Calculated properties

## CsRbK2ZnAs2 (space group R3m)
DFT-r2SCAN results
electron effective mass: 0.28 m_e

## Cu2Al2Te2SeS (space group P1)
DFT (LDA) results
electron effective mass: 0.13 m_e

## LaGaTe2 (space group Pmc21)
DFT (LDA) results
electron effective mass: 0.59 m_e

## RbCsAg<sub>2</sub>Au<sub>2</sub>P<sub>2</sub> (space group C2)
TM results
remark: doubtful
electron effective mass: 0.36 m_e